DFT results

According to BEEF-vdW, titanium telluride (Ti3Te5) [#2] has a density of states within about 0.4 eV of the Fermi level of 0.754 states/eV per atom.
At the r2SCAN level, a V_Sn^0 center (next to 6 Co) in intermetallic CoCuSn2 [#187] (calculated in a cell of 32 atoms) shows a density of states within about 0.4 eV of the Fermi level of 0.683 states/eV per atom.
At the PBEsol level, Al substituting for Ir in Cs2IrF2Br4 [C2/m] (1 in 4) shows a density of states within about 0.4 eV of the Fermi level of 0.510 states/eV per atom, a spin polarisation near the Fermi level of -43.13 %, a net spin moment of the cell of 3.962 μB and a largest spin moment on one atom of 0.652 μB.
At the HISS level, a Cd_In center (3-fold site) in intermetallic Ba2AgIn2 [#12] (substitution level 1/12) shows a density of states within about 0.4 eV of the Fermi level of 0.453 states/eV per atom.
According to vdW-DF2, a neutral Ge interstitial in SnGe [R3m] (32-atom cell) has a density of states within about 0.4 eV of the Fermi level of 0.170 states/eV per atom.
According to HSE03, a Ni_Au^0 center in intermetallic Au2Ni3Sn2 [#166] (calculated in a cell of 28 atoms) has a density of states within about 0.4 eV of the Fermi level of 0.402 states/eV per atom.
At the r²SCAN+SOC level, a neutral Nb-on-Mo antisite (site 3 of 3) in Nb6Mo5Pt [C2/m] (24-atom cell) shows a density of states within about 0.4 eV of the Fermi level of 0.579 states/eV per atom.
At the r2SCAN level, Fe2ScYCGe2 [#8] shows a density of states within about 0.4 eV of the Fermi level of 0.504 states/eV per atom.